When the C-W pair (C_O–W_Hf) in m-hafnia (charge +1, spin 1/2, on the O site with 4 Hf at a mean 2.20 Å, about C1 symmetry, nucleus: Hf with 6 O at 2.02 to 2.29 Å and 1 C at 2.33 Å, 2.33 Å from the atom with the most spin) is calculated with DFT-HSE06 (remark: this charge is never the stable one), the atomic spin population (Voronoi partitioning) is 0.019 electrons, the Ns↑ − Ns↓ in the atom's PAW sphere is 0.001 electrons, the p-orbital spin population in the atom's PAW sphere is 0.002 electrons and the integrated d spin density inside the atomic PAW sphere is 0.010 electrons.
When the complex formed by vanadium at the Si position and a vacancy on the C sublattice in 4H-silicon carbide (4H polytype, charge -2, spin 1/2, on the hexagonal site of C and the quasi-cubic site of Si, about Cs symmetry, nucleus: Si with 3 C at 1.92 to 1.96 Å and 1 V at 2.58 Å, 2.58 Å from the atom with the most spin, mean of 2 alike) is calculated with DD-PBE0 on HSE06 geometries, the atomic spin population (Voronoi partitioning) is -0.034 electrons.
We ran PBEsol on HSE06 geometries on the Ga-Mn pair (Ga_Si–Mnᵢ) in diamond cubic silicon (charge +1, spin 5/2, about C3v symmetry, nucleus: Si with 4 Si at 2.34 to 2.36 Å, 4.86 Å from the atom with the most spin, mean of 3 alike) and found that its atomic spin population (Voronoi partitioning) is 0.034 electrons.
We ran r2SCAN on HSE06 geometries on the Al-W pair (Al_Zr–W_Hf) in ordered Hf₀.₅Zr₀.₅O₂ (Pc, monoclinic) (polar orthorhombic phase, Hf and Zr in alternate (001) planes, charge -3, spin 1, about C1 symmetry, nucleus: Zr with 7 O at 2.06 to 2.45 Å and 1 W at 2.77 Å, 2.77 Å from the atom with the most spin) and found that its atomic spin population (Voronoi partitioning) is -0.061 electrons.